With r2SCAN+rVV10, we obtain for substitutional La on the Hf site with a paired O vacancy at the 180° domain boundary on the (010) plane in polar Pca2₁ Hf0.5Zr0.5O2 (wall retaining the tetragonal pattern and polar-layer alignment, layer-by-layer cation order along [001], q = +1, defect at reduced coordinates (0, 0, 0) and (-0.25, -0.25, 0.25) of the nonpolar parent structure, 3-fold oxygen site, 53 Å² of wall per defect) (remark: the defect changes its form as the wall passes) a minimum bond length at La in the minimum-energy configuration at the domain wall of 2.28 Å and a QTAIM (Bader) net charge of La at its lowest-energy position at the domain wall of 2.12 e.

Calculations on La in place of Zr at the 180° domain wall on (010) in polar orthorhombic (Pca21) ZrO2 (with the tetragonal pattern reversed and the polar layers in register, which is locally Pbca, charge -1, defect at (0, 0, 0) of the non-polar parent's cell, one defect per 54 Å² of wall) with r2SCAN+rVV10 yield a minimum bond length at La in the minimum-energy configuration at the domain wall of 2.24 Å, a QTAIM (Bader) net charge of La at its lowest-energy position at the domain wall of 2.14 e, a min. La bond length (preferred domain) of 2.23 Å and a net Bader charge of La in the lower-energy domain of 2.14 e.